Calculations on a freestanding ZrO₂ membrane with (111) faces and 2 cation layers, derived from the polar oIII polymorph (Pca2_1) (after in-plane cell relaxation, using pre-relaxation areas, no surface passivation, c as polar axis, P+ and P− faces as cut) with r2SCAN+rVV10 (remark: not checked against measurements) yield an energy of the uncleaved crystal above the bulk monoclinic phase (space group P21/c) of 34.8 meV per cation.

Calculations on gas-phase negative ion formation via e⁻ + SiS₂ → SiS⁻ + S with B2GP-PLYP-D3(BJ)//ωB97X-D3(BJ) (remark: not checked against measurements) yield a thermodynamic threshold energy at 0 K of 2.93 eV.